According to DFT-r2SCAN, TiMo3Ga2C2 (No. 156) has an electrical resistivity at 300 K of 37.1 μΩ cm.
At the DFT-r2SCAN level, AgCu2SbTe4 (No. 121) (at 6 GPa) shows a mean density of states in a window of roughly ±0.2 eV centred on EF of 0.107 states/eV per atom.
According to DFT-HSE06, YCu2Al3 (No. 191) has a mean density of states in a window of roughly ±0.2 eV centred on EF of 0.214 states/eV per atom.
At the DFT-r2SCAN level, ordered Cs0.5Rb0.5LiZnO2 (No. 21) (-1% uniaxial strain along [001]) shows a longest Cs–neighbour distance in the first coordination sphere of 3.874 angstrom and a mean lateral strain ε_lat of 0.225 %.
According to DFT-HSE06, BaIrSiO6 (No. 149) (+2% uniaxial strain along [11-20]) has a magnetic moment of 0.33 μB per atom.
At the DFT-PBEsol level, Rb2HgTe (No. 225) (remark: without LO-TO splitting) shows a highest Γ-point phonon frequency of 83 cm⁻¹.
According to DFT-r2SCAN, ScMo5 (No. 123) has a mean density of states in a window of roughly ±0.2 eV centred on EF of 0.739 states/eV per atom, an orientationally averaged unscreened plasma frequency of 5.410 eV, an unscreened plasma energy in the basal plane of 6.129 eV, an intraband plasma frequency ωp (E ∥ c) of 3.563 eV, a direction-averaged resistivity scaling figure of merit (ρ0λ) of 9.105 10⁻¹⁶ Ω m² and a ρλ figure of merit for basal-plane transport of 7.152 10⁻¹⁶ Ω m².
At the DFT-r2SCAN level, Ga4AlSb5 (I-4m2) shows a formation energy per atom of -0.24 eV atom⁻¹.
According to DFT-r2SCAN, Ga2SbSe4 (No. 87) has a ρ_calc of 5.095 g/cm3, an average nearest-neighbour interatomic distance of 2.497 angstrom, an a-axis length of 7.692 angstrom, a c of 6.358 angstrom and an average distance from the Se site to its 2 nearest neighbors of 2.430 angstrom.
According to DFT-HSE06, Zn5Pb (No. 155) has a formation energy per atom of 0.14 eV atom⁻¹.
According to DFT-r2SCAN, MnFe (No. 65) (remark: doubtful: it relaxed to a cell whose proportions differ from the given one's by over 8%) has a V/N of 12.7 Å³/atom.
At the DFT-PBEsol level, CaCd2C3N6 (No. 12) (remark: doubtful: it relaxed to a cell whose proportions differ from the given one's by over 8%) shows a static relative permittivity of 10.7.
At the HSE03 level, BaTi2N3 (Immm) shows a V/N of 13.2 Å³/atom.
According to DFT-HSE06, Sn3Zn2SeSTe3 (No. 8) has a V/N of 31.4 Å³/atom.
At the Stillinger-Weber (force field) level, CdHg4SSe4 (Imm2) shows a bulk modulus K of 55 GPa.
According to WC, Au2Cu3 (I4/mmm) (at 3 GPa) has a mean density of states in a window of roughly ±0.2 eV centred on EF of 0.292 states/eV per atom.
According to DFT-PBEsol, ordered InTe0.5S0.5 (No. 31) (+2.4% uniaxial strain along [001]) (remark: doubtful: the k-points may have missed a band edge, or a crossing of bands) has a calculated band gap of 0.38 eV.
At the DFT-r2SCAN level, Cu2MgGeS2Te2 (No. 42) (on the lattice of Cu2CdGeS2Te2) (remark: without LO-TO splitting) shows a highest Γ-point phonon frequency of 303 cm⁻¹.
According to DFT-r2SCAN, SrCdSSe (R3m) has a V/N of 25.2 Å³/atom.
At the rVV10 level, Sn3SeS5 (P3m1) (+0.75% biaxial strain in the (0001) plane) shows a lowest optical phonon frequency at Γ (imaginary shown as negative) of 23.85 cm⁻¹.
At the N12 level, ordered In0.8Ga0.2P0.4Sb0.6 (No. 160) shows a lowest optical phonon frequency at Γ (imaginary shown as negative) of 25.44 cm⁻¹.
According to rev-vdW-DF2, HfPt3S3Se5 (No. 6) (remark: doubtful: the gap is so narrow that the bands may be crossed or inverted) has a calculated smallest direct gap of 0.426 eV.
At the DFT-r2SCAN level, Ag2CdZrS4 (No. 121) (-1.5% biaxial strain in the (100) plane) shows a lowest optical phonon frequency at Γ (imaginary shown as negative) of 33.69 cm⁻¹.
According to MACE-MPA-0 (machine-learned potential), FeCo3Ga4 (P4/mmm) has a V/N of 12.0 Å³/atom.